Calculated properties

When orthorhombic Ga1 Mg5 Ni6 (space group Immm, No. 71) is calculated with r²SCAN, the ω$_{p}$ is 5.20 eV, the Fermi velocity v$_{F}$ (rms) is 6.42 ×10⁵ m/s, the ρλ is 12.9 ×10⁻¹⁶ Ω m², the smallest intraband plasma frequency is 4.84 eV, the ħω_p (max) is 5.38 eV and the product of resistivity and electron mean free path along the most favourable axis is 12.1 ×10⁻¹⁶ Ω m².
We ran r²SCAN on La3PtIn3Ge2 (space group P-62m) and found that its shear modulus of elasticity is 36.7 GPa, its Young's modulus E is 94.5 GPa, its transverse contraction ratio is 0.29, its ρ is 8.15 g/cm^3, its bulk modulus is 73.0 GPa and its universal anisotropy index A^U is 0.90.
When YMn2Al (space group Pmc21) is calculated with r²SCAN, the volume per atom is 19 Å³/atom.
We ran r²SCAN on Y2AgSi (space group Amm2) and found that its interband part of Im ε(ω) at a photon energy of 0.5 eV is 40, its interband part of Im ε(ω) at a photon energy of 0.75 eV is 23, its interband part of Im ε(ω) at a photon energy of 1 eV is 23, its interband part of Im ε(ω) at a photon energy of 1.25 eV is 26, its interband part of Im ε(ω) at a photon energy of 1.5 eV is 15 and its interband part of Im ε(ω) at a photon energy of 2 eV is 17.
We ran r²SCAN on tetragonal Rh8 W1 (space group I4/mmm, No. 139) and found that its theoretical electronic band gap E$_{g}$ with SOC included is 0.00 eV.
When Cs3KCd2Sn2 (space group Pm) is calculated with r²SCAN, the formation energy is -0.3 eV per atom.
We ran r²SCAN+U on trigonal Am1 F6 Li1 Ni1 (space group P$\bar{3}$1c, No. 163) and found that its nearest-neighbour Ni–F distance is 2.00 angstrom, its nearest-neighbour Li–F distance is 2.01 angstrom and its nearest-neighbour Am–F distance is 2.30 angstrom.
We ran r²SCAN+rVV10 shifted to the HSE06 gap on monoclinic As2 B1 Cs1 K2 (space group C2/c, No. 15) and found that its theoretical absorption edge offset above E$_{g}$ is 0.50 eV, its photon energy at which the direct absorption coefficient reaches 10 μm⁻¹ is 2.70 eV, its α$_{dir}$(589 nm) is 0.00 per μm and its ideal solar cell efficiency for a 0.5 μm thick absorber with direct absorption only is 8.4 %.